1. Au2Ag (P-3m1), neutral vacant Au site, supercell size: 27 atoms: GGA-PBEsol mean outward relaxation of the nearest neighbours around the defect -0.049 angstrom, maximum atomic displacement in the host lattice 0.055 angstrom
2. Sb2Ga2Se4TeS (Pm): LDA electronic density of states near the Fermi level (within about 0.4 eV) 0.251 states/eV per atom
3. boron nitride (BN) (P-6m2), freestanding sheet, 2 ML: rev-vdW-DF2 (remark: doubtful) valence band maximum below the vacuum level 6.03 eV
4. sodium yttrium chloride (Na3YCl6) (R-3), (11-20) facet, thickness t = 10.5 Å: GGA-PBE valence band maximum below the vacuum level 6.94 eV
5. Zn2GeO4 (I-42d), neutral Zn vacancy, 28-atom cell: GGA-PBEsol net spin magnetic moment per cell 2 Bohr magnetons, maximum spin magnetic moment on a single atom 0.212 Bohr magnetons
6. WMoSe4 (Pmma): PET-OMat-S+D3(BJ) (machine-learned potential) volume per atom 19.9 Å³/atom
7. InGaNAs (R3m): GGA-PBE (remark: doubtful) average Fermi velocity 3.694 10⁵ m/s
8. HfSiC2 (R3m), P substituting for C (next to 3 Hf and 1 Si), 3.85% P-doped, at a (0001) biaxial strain of +2.25% (ordered structure's axes): revPBE (remark: doubtful: the moment doesn't fit the electron count, so bands are partly filled on this k-mesh) net spin magnetic moment per cell 0.759 Bohr magnetons, maximum spin magnetic moment on a single atom 0.042 Bohr magnetons
9. Sr2RuSnO6 (I4/m): GGA-PBE net spin moment 0.20 Bohr magnetons per atom
10. (0001) epsilon-elemental iron surface, thickness t = 9.6 Å: LDA (remark: doubtful) workfunction 5.10 eV [observed: Fe (Im-3m): work function = 4.7 eV (approximate)]
11. Pt2Si (P-62m), (10-10) surface, 16.9 Å film: r²SCAN workfunction 5.14 eV [observed: Pt2Si (I4/mmm): work function = 5.6 eV (approximate mid-value of reported values)]
12. (11-20) Pb2SSe surface (R-3m), thickness t = 6.4 Å: GGA-PBEsol workfunction 4.27 eV
13. Sc4AlInN6 (C2), Si substituting for N (site 1 of 3), on 1 of 24 sublattice sites: r²SCAN (remark: doubtful: it includes the strain energy of another functional's geometry) substitutional energy 7.20 eV
14. Y3Ga2InN6 (Cm): GGA-PBEsol volume per atom 12.5 Å³/atom
15. (110) B1 scandium(III) nitride surface, thickness t = 6.4 Å: LDA (remark: doubtful: it includes the strain energy of another functional's geometry) surface energy 2.85 J/m²
16. CoNi3Si8 (Pmmm), Sb substituting for Si (next to 1 Co and 3 Ni), on 1 of 16 sublattice sites: r²SCAN (remark: doubtful: it includes the strain energy of another functional's geometry) substitutional energy 2.25 eV